DFT results

zinc blende SiC, C-H pair (C_Si–H_i), 3C polytype, charge 0, spin 1/2, about C3v symmetry, nucleus: H with 1 C at 1.09 Å, part of the defect, 1.65 Å from the atom with the most spin
functional: HSE
weakest principal component of the ¹H hyperfine interaction: 13.6 MHz
intermediate-magnitude principal value of the ¹H hyperfine tensor: -43.4 MHz
strongest principal component of the ¹H hyperfine interaction: -43.4 MHz

hafnon (HfSiO4), Y-H pair (Y_Hf–H_i), charge +1, spin 1/2, about C1 symmetry, nucleus: H with 1 O at 0.99 Å and 1 Y at 2.62 Å, part of the defect, 2.61 Å from the atom with the most spin
functional: HSE
weakest principal component of the ¹H hyperfine interaction: -1.81 MHz
intermediate-magnitude principal value of the ¹H hyperfine tensor: -3.69 MHz
strongest principal component of the ¹H hyperfine interaction: 5.68 MHz